## Pd8As2P [C2/m]
r²SCAN results
interband ε2 (3 eV): 12
interband ε2 (5 eV): 7.7

## MgCo5(P2O7)4 [P-1]
r2SCAN+U results
energy above hull: 100 meV/atom
density: 3.13 g/cm³